First-principles data

1. HfPdGe₂ (P4/mmm): PBEsol bulk modulus 143 GPa
2. TiSnO₄ (I-4m2): PBEsol bulk modulus 178 GPa
3. ScInN2 (P-3m1): PBEsol bulk modulus 196 GPa
4. zinc-blende beryllium monoxide: AFQMC bulk modulus 231 GPa [lab value: BeO (bromellite, P63mc): bulk modulus 210 GPa]
5. ordered Rb₀.₅K₀.₅CaAs (P4mm): PBEsol bulk modulus 23 GPa
6. KNa₂BiO₄ (I-42m): PET-OMAD-S (machine-learned potential) bulk modulus 35 GPa
7. zircon (ZrSiO₄): PET-OMAD-S (machine-learned potential) bulk modulus 212 GPa [lab value: bulk modulus 227.9 GPa (zircon, single crystal, 298 K, adiabatic, nonmetamict)]
8. Ca₂RuNi₂ (Immm): PET-OMat-S (machine-learned potential) bulk modulus 76 GPa
9. Pt₃Ni₂Cd (P4/mmm): PBEsol bulk modulus 219 GPa
10. YRhAu₂ (P4/mmm): HSE06 bulk modulus 139 GPa
11. AgGa2Ge (P4/mmm): PET-OMAD-S (machine-learned potential) bulk modulus 69 GPa
12. Ti2PdZn (I4/mmm): PET-OMat-S (machine-learned potential) bulk modulus 115 GPa